germanium phosphide [R-3m, #166], sheet, 2 layers by DFT-LDA → E_vac − E_CBM 4.7 eV
Al2GaInP2Sb2 [Cm, #8], (0 1 0) facet, 6.2 Å film by r2SCAN meta-GGA → E_vac − E_CBM 4.4 eV
SrO2 [C2/c], (010) surface, 3.8 Å film by HISS → E_vac − E_CBM 1.4 eV
HfSSe [C2/m, #12], sheet, 3 layers by DFT-LDA → E_vac − E_CBM 5.4 eV
Mo2S6Se4W3 [Cm, #8], sheet, 2 layers by r²SCAN+D3(BJ) → E_vac − E_CBM 4.0 eV
Ag2Cr2SiS6 [C2/m], (010) surface, 10.2 Å film by r²SCAN+rVV10 (remark: not the ground state) → E_vac − E_CBM 4.5 eV
MgSe4TeZn4 [Imm2, #44], (0 1 0) facet, 6.1 Å film by DFT (PBEsol) → E_vac − E_CBM 3.7 eV
As4CaMg5 [P-3m1, #164], (11-20) facet, 8.6 Å film by r2SCAN meta-GGA → E_vac − E_CBM 3.1 eV
BiBrCa4Te2 [I4/mmm, #139], (1 0 0) facet, 12.5 Å film by GAM → E_vac − E_CBM 2.8 eV
As3Ga5PSb [Imm2, #44], (0 1 0) facet, 8.1 Å film by r2SCAN meta-GGA → E_vac − E_CBM 3.9 eV
MoS3SeW [Cm, #8], sheet, 1 layer by HSE06+D3(BJ) (remark: doubtful) → E_vac − E_CBM 4.2 eV
BiAlO3 [Pnma], (100) surface, 5.4 Å film by BEEF-vdW → E_vac − E_CBM 2.5 eV